Simulation summary

Within r2SCAN, PbRb2GeBr6 [#148] (under an applied pressure of 3 GPa) is found to have a density of 4.763 g/cc, a mean nearest-neighbour distance of 2.852 Å and an average of the 6 shortest interatomic distances from the Rb site of 3.511 Å. intermetallic LuMo5 [#123] was studied in PBEsol, where its density equals 10.95 g/cc, its mean nearest-neighbour distance equals 2.728 Å, its a equals 3.155 Å, its c equals 9.973 Å and its average of the 12 shortest interatomic distances from the Lu site equals 3.023 Å. Within r2SCAN, YGaO3 (yttrium gallium oxide) [#167] is found to have a density of 6.264 g/cc, a mean nearest-neighbour distance of 2.014 Å, an a of 5.425 Å, a c of 12.89 Å and an average of the 3 shortest interatomic distances from the Y site of 2.216 Å. Within r2SCAN, CuAu2AsSe4 [I-42m] is found to have a density of 7.287 g/cc, a mean nearest-neighbour distance of 2.455 Å, an a of 5.658 Å, a c of 12.08 Å, a mean Cu–neighbor distance (4 nearest neighbors) of 2.403 Å and a mean Au–neighbor distance (4 nearest neighbors) of 2.570 Å. CsKHgF6 (cesium potassium mercury fluoride) [#156] was studied in r2SCAN, where its density equals 5.081 g/cc, its mean nearest-neighbour distance equals 2.274 Å and its a equals 6.123 Å. Within r2SCAN, Al5Bi3Se3 (aluminum bismuth selenide) [#25] is found to have a density of 5.008 g/cc, a mean nearest-neighbour distance of 2.498 Å, an a of 4.241 Å, a lattice constant b of 12.69 Å, a c of 6.151 Å and an average of the 4 shortest interatomic distances from the Bi site of 2.716 Å. intermetallic PtHg2Zn3 [#123] was studied in r2SCAN, where its density equals 12.81 g/cc, its mean nearest-neighbour distance equals 2.788 Å, its a equals 3.009 Å, its c equals 11.34 Å and its average of the 12 shortest interatomic distances from the Hg site equals 2.975 Å. intermetallic Ca2CuPt3 [#166] was studied in PBEsol, where its density equals 11.41 g/cc, its mean nearest-neighbour distance equals 2.746 Å, its a equals 5.428 Å, its c equals 12.47 Å and its average of the 6 shortest interatomic distances from the Cu site equals 2.603 Å. Within r2SCAN, MgGeSb2 [#122] is found to have a density of 4.496 g/cc, a mean nearest-neighbour distance of 2.696 Å, an a of 6.429 Å, a c of 12.17 Å and an average of the 4 shortest interatomic distances from the Sb site of 2.737 Å. Within r2SCAN, PdCoIn2 [Fm-3m] is found to have a density of 9.836 g/cc, a mean nearest-neighbour distance of 2.787 Å, an a of 6.437 Å and an average of the 8 shortest interatomic distances from the Co site of 2.787 Å. ordered Na0.25Li0.75Cl [#44] was studied in r2SCAN, where its density equals 1.794 g/cc, its mean nearest-neighbour distance equals 2.452 Å, its a equals 4.247 Å, its lattice constant b equals 10.67 Å, its c equals 7.583 Å and its mean Li–neighbor distance (5 nearest neighbors) equals 2.536 Å. Ga6Sb3Se2S [C2/m] was studied in PBEsol, where its density equals 6.373 g/cc, its mean nearest-neighbour distance equals 2.706 Å, its a equals 6.655 Å, its lattice constant b equals 11.52 Å, its c equals 6.982 Å and its conventional unit cell angle β equals 108.6 degrees. Within r2SCAN, GeSn3Te3Se [#38] is found to have a density of 6.026 g/cc, a mean nearest-neighbour distance of 2.918 Å, an a of 4.326 Å, a lattice constant b of 12.39 Å, a c of 9.156 Å and an average of the 6 shortest interatomic distances from the Ge site of 3.112 Å. Within r2SCAN, K3Ta2NbO9 [P-3m1] is found to have a density of 6.229 g/cc, a mean nearest-neighbour distance of 2.160 Å, an a of 5.646 Å, a c of 6.915 Å and an average of the 6 shortest interatomic distances from the Nb site of 1.998 Å. RuNiCu [P3m1] was studied in r2SCAN, where its density equals 10.27 g/cc, its mean nearest-neighbour distance equals 2.507 Å, its a equals 2.588 Å, its c equals 6.223 Å and its average of the 12 shortest interatomic distances from the Ru site equals 2.585 Å. Within r2SCAN, BaWO3 (barium tungsten oxide) [#221] is found to have a density of 9.283 g/cc, a mean nearest-neighbour distance of 2.188 Å, an a of 4.042 Å and an average of the 6 shortest interatomic distances from the W site of 2.021 Å.